First-principles data

Formula	Symmetry	Case	Method	Remark	Substitution energy [eV]
Au4Sn2Sb (gold tin antimonide)	P21/m	substitutional Ag on the Au site (Ag_Au) (7-fold site), substituted fraction x = 1/16	optB88-vdW	doubtful: it includes the strain energy of another functional's geometry	0.32
intermetallic Au3Ag7	P-1	substitutional Pt on the Au site (Pt_Au) (next to 10 Ag and 2 Au), substituted fraction x = 1/9	DFT (r2SCAN)	-	0.10
CuPN2	I-42d	Nb substituting for Cu, 1 in 10	hybrid DFT (HSE06)	-	3.05
intermetallic Ti3Ga	Pm-3n	substitutional Al on the Ga site (Al_Ga), substituted fraction x = 1/8	DFT (r2SCAN)	-	0.44